Within TASK on r2SCAN geometries, substitutional Ge_(1−x)Zn_x (Fd-3m, x = 3.12%, [Zn] = 1.4×10²¹ cm⁻³) (periodic array of neutral dopants, at the undoped r2SCAN lattice, no spin-orbit coupling, conduction band edge taken at L) (remark: not checked against measurements; the mass is rough, as the band is strongly mixed) is found to have a doped-to-undoped band velocity ratio at the Fermi surface, corrected for supercell band folding of 1.
Within TASK on r2SCAN geometries, phosphorus-doped R3m InGaZnO<sub>4</sub> with a dopant concentration of 1.4×10²¹ cm⁻³ (11.1% of the indium sites) (crystal with Ga and Zn in separate layers, periodic array of neutral dopants, at the undoped r2SCAN lattice, site symmetry m, no spin-orbit coupling) (remark: not checked against measurements; another form is close in energy, and other methods may prefer it) is found to have a conduction band velocity normalized to the undoped band's at the level one electron per dopant would reach (corrected for the dopant array's band folding) of 0.93, a spectral weight retained by the unfolded CB at the energy that one electron per dopant would fill it to of 87 %, a P contribution to the conduction band at the energy reached by filling it with one electron per dopant of 1.6 % and a replaced-atom character of the undoped conduction band at the energy corresponding to a filling of one electron per dopant of 2.8 %.
Within r²SCAN, Sn-doped BAs (F-43m, 3.12% of B sites substituted, 1.1×10²¹ cm⁻³) (periodic array of neutral dopants, at the undoped r2SCAN lattice, no spin-orbit coupling) (remark: not checked against measurements) is found to have a doped-to-undoped band velocity ratio at the Fermi surface, corrected for supercell band folding of 0.99, a Bloch character of the unfolded band at the Fermi energy of 85 %, a Sn contribution to the band at the Fermi level of 7.1 % and a fraction of the band on the replaced host atom prior to doping, at the Fermi surface of 1.4 %.
ZnTe (F-43m) at a substitutional As doping level of 5.6×10²⁰ cm⁻³ (Te-site dopant fraction x = 3.12%) (periodic array of neutral dopants, at the undoped r2SCAN+rVV10 lattice, no spin-orbit coupling) was studied in TASK on r2SCAN geometries (remark: not checked against measurements), where its doped-to-undoped band velocity ratio at the Fermi surface, corrected for supercell band folding equals 0.98, its Bloch character of the unfolded band at the Fermi energy equals 93 %, its As contribution to the band at the Fermi level equals 5.2 % and its fraction of the band on the replaced host atom prior to doping, at the Fermi surface equals 2.6 %.
Within HSE06 on r2SCAN geometries, BAs (F-43m) at a substitutional Ge doping level of 5.7×10²⁰ cm⁻³ (B-site dopant fraction x = 1.56%) (periodic array of neutral dopants, at the undoped r2SCAN lattice, no spin-orbit coupling) (remark: not checked against measurements) is found to have a doped-to-undoped band velocity ratio at the Fermi surface, corrected for supercell band folding of 0.99, a Bloch character of the unfolded band at the Fermi energy of 76 %, a Ge contribution to the band at the Fermi level of 6.8 % and a fraction of the band on the replaced host atom prior to doping, at the Fermi surface of 0.7 %.
In_Zn-doped cubic ZnS (F-43m) at 6.25% Zn-site occupancy (1.6×10^21 cm^-3) (periodic array of neutral dopants, at the undoped r2SCAN lattice, no spin-orbit coupling) was studied in TASK on r2SCAN geometries (remark: not checked against measurements), where its conduction band velocity normalized to the undoped band's at the level one electron per dopant would reach (corrected for the dopant array's band folding) equals 0.97, its spectral weight retained by the unfolded CB at the energy that one electron per dopant would fill it to equals 74 %, its In contribution to the conduction band at the energy reached by filling it with one electron per dopant equals 1.4 % and its replaced-atom character of the undoped conduction band at the energy corresponding to a filling of one electron per dopant equals 3.0 %.
Within TASK on r2SCAN geometries, vanadium-doped R3m InGaZnO<sub>4</sub> with a dopant concentration of 1.4×10²¹ cm⁻³ (11.1% of the indium sites) (crystal with Ga and Zn in separate layers, periodic array of neutral dopants, at the undoped r2SCAN lattice, site symmetry m, no spin-orbit coupling) (remark: not checked against measurements; another form is close in energy, and other methods may prefer it; the relaxation didn't fully converge) is found to have a conduction band velocity normalized to the undoped band's at the level one electron per dopant would reach (corrected for the dopant array's band folding) of 0.94, a spectral weight retained by the unfolded CB at the energy that one electron per dopant would fill it to of 92 %, a V contribution to the conduction band at the energy reached by filling it with one electron per dopant of 4.1 % and a replaced-atom character of the undoped conduction band at the energy corresponding to a filling of one electron per dopant of 2.8 %.
2H-CdS (P6₃mc) with Al substituting for 1.39% of the Cd, 2.8×10²⁰ cm⁻³ (periodic array of neutral dopants, at the undoped r2SCAN+rVV10 lattice, no spin-orbit coupling) was studied in TASK on r2SCAN geometries (remark: not checked against measurements), where its doped-to-undoped band velocity ratio at the Fermi surface, corrected for supercell band folding equals 1, its Bloch character of the unfolded band at the Fermi energy equals 99 %, its Al contribution to the band at the Fermi level equals 0.4 % and its fraction of the band on the replaced host atom prior to doping, at the Fermi surface equals 0.7 %.
Within TASK on r2SCAN+rVV10 geometries, 2H-MoTe2 (P63/mmc) with Sb on 6.25% of the Te sites (1.6×10²¹ cm⁻³) (bulk layered crystal, periodic array of neutral dopants, at the undoped r2SCAN+rVV10 lattice, no spin-orbit coupling) (remark: not checked against measurements; the band is ill-defined at some k-points; the mass is rough, as the band is strongly mixed) is found to have a doped-to-undoped band velocity ratio at the Fermi surface, corrected for supercell band folding of 0.85.
Within LAK on r2SCAN geometries, InAlP<sub>2</sub> (P-4m2) at a substitutional Sn doping level of 1.4×10²¹/cm³ (12.5% of Al positions) (ordered alloy, periodic array of neutral dopants, at the undoped r2SCAN lattice, no spin-orbit coupling) (remark: not checked against measurements) is found to have a conduction band velocity normalized to the undoped band's at the level one electron per dopant would reach (corrected for the dopant array's band folding) of 0.99, a spectral weight retained by the unfolded CB at the energy that one electron per dopant would fill it to of 76 %, a Sn contribution to the conduction band at the energy reached by filling it with one electron per dopant of 14 % and a replaced-atom character of the undoped conduction band at the energy corresponding to a filling of one electron per dopant of 2.8 %.